{"formula": "clean Ru(0001)", "case": "reaction Ru(tmm)(CO)3 → C7H5O3Ru* + H* (by C-H scission; Ru(tmm)(CO)3 = tricarbonyl(trimethylenemethane)ruthenium) at a full inhibitor layer of 1,2-ethanedithiol (bound by ethanedithiol → C2H5S2* + ½ H2; 3.2 per nm²), 1.57 nm² supercell, gas pressure 10 Pa", "xc": "transition-state theory on optB88-vdW//r2SCAN+rVV10", "remark": "not checked against measurements; assumes that the H is carried off; with estimated vibrations", "log10(r_net / s⁻¹) per site at 150 °C, competing reactions neglected": -8.1, "log10(r_net / s⁻¹) per site at 250 °C, competing reactions neglected": -6.8, "log10(r_net / s⁻¹) per site at 350 °C, competing reactions neglected": -5.9}
{"formula": "hydroxylated monoclinic HfO2(-111), with 2.3 terminal OH and 2.3 bridging OH per nm²", "case": "reaction [C6H6N]* + MoCl5 → Cl* + [C6H6N]MoCl4 at a full inhibitor layer of aniline (bound by aniline + OH* → C6H6N* + H2O; 4.6 per nm²), 1.31 nm² cell, gas at 10 Pa", "xc": "transition-state theory on rev-vdW-DF2//r2SCAN+rVV10", "remark": "not checked against measurements; a higher saddle may lie on the way; an unconfirmed saddle; with estimated vibrations", "Arrhenius activation energy for reaction from the adsorbed state (400 °C) [eV]": 3.40, "log10 of the surface reaction rate constant relative to the adsorbed state, k in s⁻¹, T = 400 °C": -13.4, "log kb (base 10, backward reaction, s⁻¹) at 400 °C": -18.6, "lg of the reactive collision probability at the surface at 400 °C": -27.0}
{"formula": "amorphous MoO3 with 4.1 OH/nm² (model of the native oxide on Mo)", "case": "reaction O-H* + Ru(tmm)(CO)3 → O-Ru(CO)3(tmm·H)* (Ru(tmm)(CO)3 = tricarbonyl(trimethylenemethane)ruthenium) at a full inhibitor layer of butanethiol (bound by BuSH + OH* → C4H9S* + H2O; 4.1 per nm²), less one molecule per cell,, surface cell area 1.46 nm²", "xc": "r2SCAN+rVV10", "remark": "not checked against measurements; one patch of a glass that a learned potential made", "reaction energy to the adsorbed products, relative to the separated reactants [eV]": -0.57}
{"formula": "4H-SiC(0001) slab with every top-layer silicon atom terminated by one hydrogen atom", "case": "tetrakis(ethylmethylamido)hafnium adsorbed, 1.56 nm² supercell, gas pressure 10 Pa", "xc": "transition-state theory on optB88-vdW//r2SCAN+rVV10", "remark": "not checked against measurements; on the hexagonally stacked one of this polytype's two terraces", "base-10 logarithm of the equilibrium fractional coverage of the intact adsorbate at 250 °C, without reactions": -7.2}
{"formula": "pristine TiN(100)", "case": "reaction [C8H17S]* + Mo(CO)6 → [C8H17S]Mo(CO)5* + CO at a full inhibitor layer of 1-octanethiol (bound by OctSH → C8H17S* + ½ H2; 5.6 per nm²), 1.78 nm² supercell, gas pressure 10 Pa", "xc": "transition-state theory on optB88-vdW//r2SCAN+rVV10", "remark": "not checked against measurements; from a constrained structure, not a true saddle; the final products' energy is unknown; with estimated vibrations", "log10(r_net / s⁻¹) per site at 150 °C, competing reactions neglected": -114.0, "log10(r_net / s⁻¹) per site at 250 °C, competing reactions neglected": -92.6, "log10(r_net / s⁻¹) per site at 350 °C, competing reactions neglected": -78.0}
{"formula": "CoSi2(111) (bare, Si-Co-Si termination)", "case": "MoO2Cl2 adsorbed on a full inhibitor layer of (dimethylamino)trimethylsilane (bound by SiMe3(NMe2) → SiC5H14N* + H*; 2.7 per nm²), less one molecule per cell,, surface cell area 1.10 nm²", "xc": "r2SCAN+rVV10", "remark": "not checked against measurements", "adsorption energy of the intact molecule, negative when bound [eV]": -2.81}
{"formula": "clean W(110)", "case": "reaction MoF6 → MoF5* + F* at a full inhibitor layer of butanal (bound by butanal → C4H7O* + ½ H2; 4.0 per nm²), surface cell area 1.48 nm²", "xc": "optB88-vdW//r2SCAN+rVV10", "remark": "not checked against measurements; from a constrained structure, not a true saddle; the adsorbed precursor is ionized, so this holds only at about one per cell; the top may be a constrained point on the way into the layer", "surface reaction barrier starting from the adsorbed state [eV]": 0.57}
{"formula": "hydroxylated rutile SnO2 (110) slab with 4.7 terminal OH/nm² and 4.7 bridging OH/nm²", "case": "reaction Mo(CO)6 → Mo(CO)5* + CO, surface cell area 1.29 nm²", "xc": "optB88-vdW//r2SCAN+rVV10", "remark": "not checked against measurements; sensitive to the slab's thickness", "reaction energy to the adsorbed products, relative to the separated reactants [eV]": 0.38, "ΔEr for non-interacting reactants going to non-interacting products [eV]": 0.34}
{"formula": "bare Ru(0001) vs. a-SiO2 (4.1 OH/nm²)", "case": "initial uptake of Si(NCO)4 with no inhibitor, precursor partial pressure 10 Pa", "xc": "transition-state theory on rev-vdW-DF2//r2SCAN+rVV10 (no better than guessing on published processes)", "remark": "this method missed its lab check on sticking probabilities; first steps on ideal surfaces, not a film's selectivity; one patch of a glass that a learned potential made; the limits are for a further step that takes 1 s or no time; the reference surface relaxed to a lower form; the slab has a lower form; this approach missed its lab check on selectivity; uptake on Ru(0001) may be too high", "lower limit of the common logarithm of the Ru(0001)-to-SiO2 uptake-rate ratio at 350 °C": 5.9, "orders of magnitude by which uptake on Ru(0001) is faster than on SiO2 at 350 °C, upper limit": 10.0}
{"formula": "clean C54-TiSi2(001)", "case": "reaction [C2H5O]* + MoCl5 → Cl* + [C2H5O]MoCl4* at a full inhibitor layer of ethanol (bound by EtOH → C2H5O* + H*; 5.1 per nm²), less one molecule per cell,, surface cell area 1.57 nm²", "xc": "optB88-vdW//r2SCAN+rVV10", "remark": "not checked against measurements; the slab has a lower form", "reaction energy to the adsorbed products, relative to the separated reactants [eV]": -1.68, "ΔEr for non-interacting reactants going to non-interacting products [eV]": 0.13}
{"formula": "bare Pt(111)", "case": "reaction Ru(acac)3 → Ru(acac)2* + acac* (Ru(acac)3 = tris(acetylacetonato)ruthenium), 1.67 nm² cell", "xc": "optB88-vdW//r2SCAN+rVV10", "remark": "r2SCAN+rVV10 missed its lab check on barriers; a higher saddle may lie on the way; its electronic state is in doubt; the adsorbed molecule has a nearly broken bond; the saddle may be that of another motion", "surface reaction barrier starting from the adsorbed state [eV]": 0.94}
{"formula": "OH-terminated hexagonal La2O3(0001) at a coverage of 10.0 OH nm⁻²", "case": "reaction Ru(tmm)(CO)3 → Ru(tmm)(CO)2* + CO (Ru(tmm)(CO)3 = tricarbonyl(trimethylenemethane)ruthenium), surface cell area 1.20 nm²", "xc": "r2SCAN+rVV10", "remark": "this method missed its lab check on barriers; a lower path may exist; includes a rearrangement of the surface; other bonds change too; the slab has a lower form; the surface has many forms, and lower ones may exist", "surface reaction barrier starting from the adsorbed state [eV]": 1.56}
{"formula": "clean Cu(111)", "case": "tricarbonyl(trimethylenemethane)ruthenium adsorbed on a full inhibitor layer of hexafluoroacetylacetone (enol) (bound by Hhfac → C5HO2F6* + ½ H2; 2.7 per nm²), less one molecule per cell,, 1.48 nm² supercell, gas pressure 10 Pa", "xc": "transition-state theory on rev-vdW-DF2//r2SCAN+rVV10", "remark": "not checked against measurements; the inhibitors move aside, over an unknown barrier; with estimated vibrations", "base-10 logarithm of the equilibrium fractional coverage of the intact adsorbate at 250 °C, without reactions": -8.6}
{"formula": "hydroxylated monoclinic ZrO2(-111), with 4.5 bridging OH per nm², carrying the product of O-H* + MoO2Br2 → O-MoO2Br* + HBr", "case": "reaction MoO2Br* + H2 → (MoO2Br·H2)* (with its H-H bond parted), surface cell area 1.33 nm²", "xc": "rev-vdW-DF2//r2SCAN+rVV10", "remark": "not checked against measurements", "surface reaction barrier starting from the adsorbed state [eV]": 1.71, "ETS relative to the separated reactants [eV]": 1.57}
{"formula": "a-Si2N2O (NH2: 1.7 nm⁻², OH: 3.4 nm⁻², NH: 3.4 nm⁻²)", "case": "reaction N-H* + Hf(NMe2)4 → N-Hf(NMe2)3* + HNMe2 (Hf(NMe2)4 = tetrakis(dimethylamido)hafnium) at a full inhibitor layer of (dimethylamino)trimethylsilane (bound by SiMe3(NMe2) + H* → SiC3H9* + C2H7N; 2.5 per nm²), less one molecule per cell,, surface cell area 1.18 nm²", "xc": "rev-vdW-DF2//r2SCAN+rVV10", "remark": "not checked against measurements; its edge-sharing tetrahedra may be unusually reactive; one patch of a glass that a learned potential made; the slab has a lower form", "ETS relative to the separated reactants [eV]": 0.69, "surface reaction barrier starting from the adsorbed state [eV]": 1.44, "ΔETS, inhibited minus uninhibited surface, each at its best site [eV]": 1.54, "reaction energy to the adsorbed products, relative to the separated reactants [eV]": 0.18, "ΔEr for non-interacting reactants going to non-interacting products [eV]": -0.15}
{"formula": "methylated a-SiO2 (SiOCH model) with 2.8 Si-CH3 and 1.4 OH per nm²", "case": "reaction O-[C3H9Si]* + AlHMe2 → O-AlHMe* + [C3H9Si]Me (AlHMe2 = hydridodimethylaluminium) at a full inhibitor layer of (dimethylamino)trimethylsilane (bound by SiMe3(NMe2) + H* → SiC3H9* + C2H7N; 0.7 per nm²), 1.45 nm² supercell, gas pressure 10 Pa", "xc": "transition-state theory on r2SCAN+rVV10", "remark": "not checked against measurements; one patch of a glass that a learned potential made; the slab may have a lower form; with estimated vibrations", "log10(r_net / s⁻¹) per site at 150 °C, competing reactions neglected": -8.8, "log10(r_net / s⁻¹) per site at 250 °C, competing reactions neglected": -7.6, "log10(r_net / s⁻¹) per site at 350 °C, competing reactions neglected": -6.8}
{"formula": "Si0.5Ge0.5(100), with OH on each dimer's Si and H on its Ge, on alternate sides of the row", "case": "reaction Ru(EtCp)2 → Ru(EtCp)* + EtCp* (with further changes of bonds, opening one of the surface's Si-Ge bonds; Ru(EtCp)2 = bis(ethylcyclopentadienyl)ruthenium), 1.22 nm² cell, gas at 10 Pa", "xc": "transition-state theory on r2SCAN+rVV10", "remark": "this method missed its lab check on sticking probabilities; a higher saddle may lie on the way; crowded by its periodic images; one random arrangement of the alloy; other bonds change too; the product can fall back, so it assumes a further step that takes 1 s; with estimated vibrations", "log10(r_net / s⁻¹) per site at 150 °C, competing reactions neglected": -31.2, "log10(r_net / s⁻¹) per site at 250 °C, competing reactions neglected": -25.4, "log10(r_net / s⁻¹) per site at 350 °C, competing reactions neglected": -22.3, "log10(r_net / s⁻¹) per site at 450 °C, competing reactions neglected": -21.0}
{"formula": "bare cubic TaN(100), distorted", "case": "reaction aniline → NHPh* + H* (by N-H scission, with the H going to the surface's N), 1.54 nm² cell", "xc": "r2SCAN+rVV10", "remark": "not checked against measurements; a structure isn't fully relaxed; the ideal slab's distortion is peculiar to this cell", "ΔE, separated reactants → adsorbed products, annealed surface [eV]": -1.90}
{"formula": "wurtzite CoO(0001) with 5.7 bridging OH per nm² (a model of native cobalt oxide)", "case": "reaction Si(nPr)(OMe)3 → Si(nPr)(OMe)2* + OMe* (Si(nPr)(OMe)3 = trimethoxy(propyl)silane), 1.40 nm² supercell, gas pressure 10 Pa", "xc": "transition-state theory on r2SCAN+rVV10", "remark": "this method missed its lab check on sticking probabilities; a higher saddle may lie on the way; a lower path may exist; includes a rearrangement of the surface; the product can fall back, so it assumes a further step that takes 1 s; with estimated vibrations", "log10(r_net / s⁻¹) per site at 150 °C, competing reactions neglected": 4.0, "log10(r_net / s⁻¹) per site at 250 °C, competing reactions neglected": 1.9, "log10(r_net / s⁻¹) per site at 350 °C, competing reactions neglected": -1.3, "log10(r_net / s⁻¹) per site at 450 °C, competing reactions neglected": -3.6}
{"formula": "model Ru native oxide: disordered RuO2 overlayer on Ru(0001), 3.8 OH per nm²", "case": "MoCl5 adsorbed on a full inhibitor layer of butanethiol (bound by BuSH + OH* → C4H9S* + H2O; 3.8 per nm²), less one molecule per cell,, surface cell area 1.57 nm²", "xc": "r2SCAN+rVV10", "remark": "not checked against measurements; it binds more strongly between the inhibitors; its electronic state is in doubt; one patch of a glass that a learned potential made; the adsorbed precursor is ionized, so this holds only at about one per cell; the reference layer relaxed to a lower form", "adsorption energy of the intact molecule, negative when bound [eV]": -1.11}
{"formula": "amorphous TiO2 surface bearing 4.1 OH groups per nm²", "case": "reaction O-H* + HfCl4 → O-HfCl3* + HCl at a full inhibitor layer of trimethoxy(propyl)silane (bound by Si(nPr)(OMe)3 + H* → SiC5H13O2* + CH4O; 2.0 per nm²), 1.46 nm² supercell, gas pressure 10 Pa", "xc": "transition-state theory on HSE06-D3(BJ)//r2SCAN+rVV10", "remark": "not checked against measurements; from a constrained structure, not a true saddle; one patch of a glass that a learned potential made; the rate leaves out the wait in a deeper state, so may be far too fast; the top may be a constrained point on the way into the layer; with estimated vibrations", "lg of the reactive collision probability at the surface at 250 °C": 0.0}
{"formula": "amorphous Al2O3 with 7.2 OH per nm²", "case": "reaction O-[C6H12BO2]* + MoO2Cl2 → O-MoO2Cl* + [C6H12BO2]Cl at a full inhibitor layer of pinacolborane (bound by HBpin + H* → BC6H12O2* + H2; 2.7 per nm²), 1.11 nm² cell, gas at 10 Pa", "xc": "transition-state theory on optB88-vdW//r2SCAN+rVV10", "remark": "not checked against measurements; an unconfirmed saddle; one patch of a glass that a learned potential made; the slab has a lower form; with estimated vibrations", "Arrhenius activation energy for reaction from the adsorbed state (400 °C) [eV]": 0.84, "log10 of the surface reaction rate constant relative to the adsorbed state, k in s⁻¹, T = 400 °C": 5.3, "log kb (base 10, backward reaction, s⁻¹) at 400 °C": 10.7, "lg of the reactive collision probability at the surface at 400 °C": -6.5}
{"formula": "clean Mo(110)", "case": "reaction C4H11OSi* → CH3* + C3H8OSi* at a full inhibitor layer of methoxytrimethylsilane (bound by SiMe3(OMe) → SiC4H11O* + ½ H2; 2.6 per nm²), surface cell area 1.54 nm²", "xc": "r2SCAN+rVV10", "remark": "other bonds change too", "dTS(Si–C) of the bond cleaved in the reaction [Å]": 2.13, "TS imaginary frequency (lower bound) [cm⁻¹]": 202, "ZPE correction to the barrier [eV]": -0.09}
{"formula": "β-Si3N4(0001) with 6.0 OH and 6.0 NH per nm², carrying the product of Mo(cht)(CO)3 → Mo(cht)(CO)2* + CO", "case": "H2 adsorbed, 1.50 nm² cell", "xc": "HSE06-D3(BJ)//r2SCAN+rVV10", "remark": "not checked against measurements; the precursor's own reaction is doubtful; the slab has a lower form", "adsorption energy of the intact molecule, negative when bound [eV]": -0.09}
{"formula": "Si(100)-(2×1) with H-Si-Si-H surface dimers (one H per dimer atom)", "case": "bis(acetylacetonato)dicarbonylruthenium adsorbed, 2.36 nm² supercell, gas pressure 10 Pa", "xc": "transition-state theory on ωB97M-V//r2SCAN+rVV10", "remark": "not checked against measurements", "base-10 logarithm of the equilibrium fractional coverage of the intact adsorbate at 250 °C, without reactions": -8.9}
{"formula": "bare Ru(0001) versus hydroxylated rutile SnO2(110), with 4.7 terminal OH and 4.7 bridging OH per nm²", "case": "initial uptake of tricarbonyl(trimethylenemethane)ruthenium with no inhibitor, precursor partial pressure 10 Pa", "xc": "transition-state theory on optB88-vdW//r2SCAN+rVV10 (no better than guessing on published processes)", "remark": "r2SCAN+rVV10 missed its lab check on sticking probabilities; first steps on ideal surfaces, not a film's selectivity; the limits are for a further step that takes 1 s or no time; this approach missed its lab check on selectivity; uptake on Ru(0001) may be too high", "lower limit of the common logarithm of the Ru(0001)-to-SnO2 uptake-rate ratio at 150 °C": 11.0, "lower limit of the common logarithm of the Ru(0001)-to-SnO2 uptake-rate ratio at 250 °C": 9.8, "lower limit of the common logarithm of the Ru(0001)-to-SnO2 uptake-rate ratio at 350 °C": 9.0, "orders of magnitude by which uptake on Ru(0001) is faster than on SnO2 at 150 °C, upper limit": 13.9, "orders of magnitude by which uptake on Ru(0001) is faster than on SnO2 at 250 °C, upper limit": 13.1, "orders of magnitude by which uptake on Ru(0001) is faster than on SnO2 at 350 °C, upper limit": 11.6}
{"formula": "amorphous WO3 with 4.1 OH per nm² (a model of tungsten's native oxide)", "case": "reaction C4H10O3P* + H2O → BuPO3H2 + OH* at a full inhibitor layer of butylphosphonic acid (bound by BuPO3H2 + OH* → PC4H10O3* + H2O; 1.4 per nm²), 1.46 nm² cell, gas at 10 Pa", "xc": "transition-state theory on optB88-vdW//r2SCAN+rVV10", "remark": "r2SCAN+rVV10 missed its lab check on layers' densities and losses; an approximate top, which may be no true saddle; an unconfirmed saddle; one patch of a glass that a learned potential made; with estimated vibrations", "log10(r_net / s⁻¹) per site at 150 °C, competing reactions neglected": -13.8, "log10(r_net / s⁻¹) per site at 250 °C, competing reactions neglected": -10.5, "log10(r_net / s⁻¹) per site at 350 °C, competing reactions neglected": -8.3, "log10(r_net / s⁻¹) per site at 450 °C, competing reactions neglected": -6.7}
{"formula": "pristine TiC(100)", "case": "reaction Hf(NEtMe)4 → C12H31HfN4* + H* (by C-H scission; Hf(NEtMe)4 = tetrakis(ethylmethylamido)hafnium), surface cell area 1.21 nm²", "xc": "RPBE//r2SCAN+rVV10", "remark": "r2SCAN+rVV10 missed its lab check on barriers; crowded by its periodic images", "surface reaction barrier starting from the adsorbed state [eV]": 1.13, "ETS relative to the separated reactants [eV]": 2.56}